Calculated properties

MnHC2O3 [P2_1/c, #14]
functional: r2SCAN meta-GGA
O 2p PDOS per atom integrated over occupied states: 4.9
DOS-weighted average of E − E_VBM over occupied O 2p states: -5.50 eV

Ba2RuIrSi2 [P-4m2, #115]
functional: r2SCAN+rVV10
density of states at the Fermi level: 0.44 per eV per atom

Ag3Sn [I4/mmm]
functional: r2SCAN meta-GGA
volume-specific absorption cross-section σ_abs/V of a small sphere in H₂O (400–700 nm): 17 μm²/μm³
volume-specific absorption cross-section σ_abs/V of a small sphere in H₂O (700–1350 nm): 3.8 μm²/μm³

six-layer hexagonal BaRuO3
functional: r2SCAN meta-GGA
⟨V_Bader⟩(Ba): 21.5 Å^3
⟨V_Bader⟩(Ru): 10.4 Å^3
⟨V_Bader⟩(O): 11.8 Å^3

Rb2GdTmS4 [P-3m1, #164]
functional: HSE06 hybrid DFT
remark: 4f levels left out
calculated direct gap Eg^dir: 3.25 eV

Cu2FeSbO6 [P1, #1]
functional: r2SCAN+U
calculated direct gap Eg^dir: 1.80 eV
calculated SOC-corrected band gap: 1.71 eV

LaRhCuGaSn [P4/nmm, #129]
functional: r2SCAN meta-GGA
Cu 3d PDOS per atom integrated over occupied states: 9.7
band center ε_3d − EF of occupied Cu states: -3.27 eV
Ga 4s PDOS per atom integrated over occupied states: 1.3
band center ε_4s − EF of occupied Ga states: -6.55 eV
Ga 4p PDOS per atom integrated over occupied states: 2.4
band center ε_4p − EF of occupied Ga states: -2.44 eV

AcI2Br [Cmcm, #63]
functional: r2SCAN+rVV10
EFG Vzz (Ac): -12.2 ×10²¹ V/m²
electric field gradient asymmetry η at the actinium nucleus: 0.11
EFG Vzz (I): -8.34 ×10²¹ V/m²
electric field gradient asymmetry η at the iodine nucleus: 0.76
magnitude of e²qQ/h at the I site: 139 MHz
highest NQR transition frequency for I: 38.2 MHz